Calculated properties

SrHBr [#129] / HSE06 hybrid DFT / computed lowest direct bandgap: 4.86 eV